First-principles data

A defect pair of gallium-site manganese and gallium-site boron in Ga1 N1 (charge 0, spin 2, about C1 symmetry, nucleus: Ga with 4 N at 1.94 to 1.96 Å, 3.24 Å from the atom with the most spin) was studied in HSE06 (remark: the isotropic part lacks core polarization), where its ⁶⁹Ga A-tensor eigenvalue of least magnitude equals 12.9 MHz, its gallium-69 hyperfine parameter along the principal axis of second-strongest coupling equals 13.5 MHz and its gallium-69 hyperfine parameter along the principal axis of strongest coupling equals 16.6 MHz.